{"compound": "ordered Sn0.3Ge0.1Si0.6", "space_group": "R3m, no. 160", "method": "PET-MAD-S 1.6 (machine-learned potential)", "bulk modulus [GPa]": 67}
{"compound": "PbGeSi2O8", "space_group": "C2, no. 5", "method": "MACE-MPA-0+D3(BJ) (machine-learned potential)", "bulk modulus [GPa]": 18}
{"compound": "ordered In0.25Ga0.75Sb", "space_group": "P3m1, no. 156", "method": "PET-MAD-S 1.6 (machine-learned potential)", "bulk modulus [GPa]": 47}
{"compound": "ordered In0.5Al0.5P0.5Sb0.5", "space_group": "P3m1, no. 156", "method": "PET-MAD-S 1.6 (machine-learned potential)", "bulk modulus [GPa]": 57}